Computed values

A Ga atom (neighbours O at 1.83, 1.84, 1.85 and 1.87 Å; nearest metal Zn at 3.01 Å; 2.47 Å from the defect) at interstitial H (charge +1; as a hydroxyl; nearest metals Ga at 2.5 Å, In at 2.7 Å, Zn at 3.0 Å, In at 3.2 Å and Ga at 3.6 Å) in a-InGaZnO4 obtained at a quenching rate of 270 K ps⁻¹ was studied in HSE06 ΔSCF on r2SCAN geometries (remark: not checked against measurements; a learned potential made the glass; without the cell's charged background, about 0.2 eV higher per unit of positive charge), where its E_B(Ga 2p) − ⟨E_B(Ga 2p, defect-free film)⟩ equals 0.28 eV. Within r2SCAN on HSE06 geometries, F incorporated on the O sublattice paired with N incorporated on the O sublattice in monoclinic hafnia (space group P21/c) (charge +1, spin 1/2, on the O site with 3 Hf at a mean 2.08 Å and the O site with 3 Hf at a mean 2.08 Å, about C1 symmetry, nucleus: F with 3 Hf at 2.17 to 2.28 Å and 1 O at 2.48 Å, part of the defect, 2.76 Å from the atom with the most spin) (remark: this charge is never the stable one; in a test radical the isotropic part was over 25% off the all-electron value) is found to have an a_iso(¹⁹F) of 21.5 MHz and an axial component b of the fluorine-19 hyperfine interaction (A∥ = a_iso + 2b) of 13.2 MHz. Within r2SCAN meta-GGA, interstitial B in α-quartz silicon dioxide (charge +1) (remark: such values missed their lab check; the frozen core may make Si's shifts 10 to 20% too large) is found to have an initial-state Si 2p BE shift vs. pristine bulk (one atom, 2.1 Å from defect center) of 1.01 eV, an initial-state Si 2p BE shift vs. pristine bulk (one atom, 2.7 Å from defect center) of 0.50 eV, an initial-state Si 2p BE shift vs. pristine bulk (one atom, 3.4 Å from defect center) of 1.73 eV and an initial-state Si 2p BE shift vs. pristine bulk (one atom, 3.5 Å from defect center) of 1.68 eV. cubic titanium monocarbide ((110) top surface, current along [1-10], single crystal with fully diffuse surfaces) was studied in r2SCAN + a Boltzmann size-effect model (remark: not checked against measurements; its bulk resistivity comes from a calculation that missed its lab check), where its film resistivity ρ at t = 5 nm, T = 295 K equals 33.9 uOhm cm, its film resistivity ρ at t = 10 nm, T = 295 K equals 23.9 uOhm cm and its film resistivity ρ at t = 20 nm, T = 295 K equals 18.0 uOhm cm. Within B2GP-PLYP-D3(BJ)//ωB97X-D3(BJ), gaseous Ir(CO)3(NO) (name: tricarbonyl(nitrosyl)iridium) (remark: not checked against measurements; spin-contaminated) is found to have an adiabatic electron affinity (EA_a) of 0.92 eV and a first VDE of the corresponding monoanion of 2.48 eV. Within DFT (PBEsol), a single copper adatom on Ru(0001) whose surface layer is a quarter Al (remark: the added element's arrangement is assumed) is found to have a nearest-neighbour distance to Ru at the preferred adsorption site of 2.51 angstrom, an adatom z coordinate at its ground-state site, with the clean surface's topmost atom at z = 0 of 1.78 angstrom, a q_Bader at the most stable adsorption site of 0.03 e and a size of the adatom's Hirshfeld spin moment at its lowest-energy binding site of 0.00 μB. B incorporated on the C sublattice in 4H-silicon carbide (space group P63mc) (4H polytype, quasi-cubic (k) C site, neutral, 1 unpaired electron, averaged over directions) was studied in HSE06 (partly with r2SCAN force constants) + T-matrix and Boltzmann transport (remark: the same calculation in r2SCAN missed its lab check; leaves out scattering by the defect's spin or reorientation; rough, as its electronic state depends on the k-points; the force constants are rough), where its critical defect concentration for a 10% drop in κ_L at room temperature equals 2.6e+18 cm⁻³ and its critical defect concentration for a 50% drop in κ_L at room temperature equals 4.7e+19 cm⁻³. Within harmonic transition-state theory on r2SCAN+rVV10//rev-vdW-DF2, Al–F scission in adsorbed Al(CH3CH(CH2)CH3)3F yielding surface-bound Al(CH3CH(CH2)CH3)3 and F fragments on Al/Ir-terminated IrAl(110) (remark: the same calculation in rev-vdW-DF2 missed its lab check on barriers; a bond is so stretched that an adsorbate may be little more than its pieces; the barrier may be far too high, as the path may not begin at the reactant's lowest pose) is found to have a log₁₀ of the forward rate constant k_f (s⁻¹) at 200 °C of 1.4, a log₁₀ of the forward rate constant k_f (s⁻¹) at 300 °C of 3.4 and a log₁₀ of the forward rate constant k_f (s⁻¹) at 400 °C of 4.8. (2,4-dimethylpentadienyl)(ethylcyclopentadienyl)ruthenium adsorbed on bare Co(0001) (coverage 0.68 per nm², intact) was studied in rev-vdW-DF2 (remark: partly dissociated, with a bond stretched by over 18%; at best metastable, as a reacted form is lower in r2SCAN+rVV10), where its length of the shortest adsorbate-to-surface Ru-Co bond equals 2.43 angstrom. Within ωB97X-D3(BJ), the gas-phase silylation reaction NbF5 + SiH4 → Nb(SiH3)F4 + HF is found to have a reacting Nb-F bond length in reactant 1 of 1.87 angstrom, a Mayer bond order of the reacting Nb-F bond in the first reactant of 0.93, a Hirshfeld charge of Nb in the first reactant of 1.16 e, a second reactant's reacting H–Si bond length of 1.48 angstrom and a Mayer bond order (MBO) of the reactive H–Si bond in the second reactant of 0.96. A substitutional Y dopant in diamond (carbon) (in its lowest form at each charge) was studied in r2SCAN meta-GGA (remark: the spin is unsure), where its relaxation volume at charge +1, Fermi level at the top of the valence band equals 17.2 Å3, its ΔV_rel (q = +1, E_F = E_C) equals 18.0 Å3, its lowest (most negative or least positive) strain derivative of the formation energy among defect orientations, (001) biaxial tension, charge state +1, Fermi level at the valence band maximum equals -882 meV/%, its upper bound over defect orientations of the formation energy change per unit tensile biaxial strain in the (001) plane, charge +1, Fermi level at VBM equals -857 meV/%, its dE_f/dε for uniaxial stress ∥ [110] (ε > 0 in tension, q = +1, E_F = E_VBM, min. over orientations) equals -585 meV/% and its max ∂E_form/∂ε for [110] uniaxial stress, tension positive, maximum taken over orientations, charge state q = +1, ε_F = VBM equals -286 meV/%. the reaction Si2H6(g) → 2 Si(s) + 3 H2(g) was studied in RPBE//rev-vdW-DF2 (remark: not checked against measurements), where its ZPE-uncorrected reaction energy (electronic energies only) equals -0.12 eV, its reaction free energy at 200 °C with each gas at 1 bar equals -1.10 eV, its reaction free energy at 300 °C with each gas at 1 bar equals -1.28 eV and its reaction free energy at 400 °C with each gas at 1 bar equals -1.46 eV. As incorporated on the Zn sublattice in zinc(II) selenide (ZnSe) was studied in DD-RSH-CAM, where its 0–0 transition energy for hole capture starting from charge state 0 equals 1.99 eV, its Franck-Condon shift d_FC for capture of a hole by a center of charge 0 equals 0.82 eV, its ⟨ħω⟩ (h⁺ capture, initial q = 0) equals 13 meV, its Huang–Rhys factor S (lower bound, hole capture, q = 0) equals 61.6, its classical activation barrier to radiationless hole capture at a centre of charge 0 equals 0.42 eV and its PL band maximum ħω_max for radiative capture of a VBM hole in charge state 0 equals 1.17 eV. Within r2SCAN meta-GGA, an O atom (bonded to 1 Ga and 2 Zn at 1.82 to 1.92 Å) in amorphous In-Ga-Zn oxide (In:Ga:Zn = 1:3:6) (defect-free, quenched sample 1) (remark: such values missed their lab check; a learned potential made the glass) is found to have an electric quadrupole coupling constant C_Q of the O-17 nucleus of 5.78 MHz and an asymmetry parameter η of the electric field gradient tensor of 0.40. Within transition-state theory on optB88-vdW//r2SCAN+rVV10, tricarbonyl(cycloheptatriene)molybdenum adsorbed on a full inhibitor layer of acetylacetone (enol) (bound by Hacac + NH2* → C5H7O2* + NH3; 3.4 per nm²) on amorphous Si3N4 surface with 4.3 NH2 nm⁻² and 4.3 NH nm⁻² (1.16 nm² cell) (remark: not checked against measurements; one patch of a glass that a learned potential made; the slab has a lower form; with estimated vibrations) is found to have an Arrhenius activation energy for molecular desorption (250 °C) of 0.69 eV, a base-10 logarithm of the rate constant for desorption of the intact molecule in s⁻¹ at 150 °C of 9.7, a base-10 logarithm of the rate constant for desorption of the intact molecule in s⁻¹ at 250 °C of 11.3 and a base-10 logarithm of the rate constant for desorption of the intact molecule in s⁻¹ at 350 °C of 12.3. Within r2SCAN + transition-state theory with r2SCAN vibrations, the Al adatom on Al/Ru-terminated Os2Al3-type Ru2Al3(112) (ideal cut, lowest-energy termination) (remark: this method missed its lab check on pure metals' adatoms; a lower path may exist; uses lower magnetic states in which it wasn't relaxed; this ideal face wouldn't be stable in equilibrium) is found to have a lg D_defect (D in cm²/s, 300 °C, ⊥ [-110]) of -15.3.